lithium germanide LiGe₂ [No. 166] by PBEsol => elastic stiffness constant C13 9.70 GPa, elastic stiffness constant C33 47.57 GPa, elastic stiffness constant C44 22.89 GPa, Poisson's ratio from the Hill-averaged bulk and shear moduli 0.194, longitudinal sound speed in the polycrystalline material 3.948 km s⁻¹, polycrystalline shear wave velocity 2.432 km s⁻¹
Ti-Au-Al compound TiAuAl [No. 194], +1.5% biaxial strain in the (10-10) plane by PBEsol => N(E) within ~0.2 eV of E_F 0.943 states/eV per atom, strain energy 5.465 meV per atom, mean in-plane stress σ_∥ (positive = tensile) 3.435 GPa
VMo2TaSe8 [P3m1], +1.5% uniaxial strain along [11-20] by rev-vdW-DF2 => N(E) within ~0.4 eV of E_F 0.325 states/eV per atom, spin polarisation in the vicinity of the Fermi level -10.59 %, largest local magnetic moment (spin contribution) 0.870 μB, strain energy 1.990 meV per atom, uniaxial stress σ (positive in tension) 2.059 GPa
Mn-Au-Cd compound MnAu₆Cd [No. 12] by MS1 => N(E) within ~0.2 eV of E_F 0.342 states/eV per atom, spin polarisation in the vicinity of the Fermi level -16.34 %, largest local magnetic moment (spin contribution) 4.224 μB